Crystal & Space group & System & Method & Remark & Density of states within about 0.2 eV of the Fermi level [states/eV per atom] \\
\hline
tetragonal BaNi2As2 & I4/mmm & (101) surface, 11.5 Å film & PBE & - & 0.692 \\
WMo & Imma & (001) surface, 4.5 Å film & PBEsol & doubtful & 0.823 \\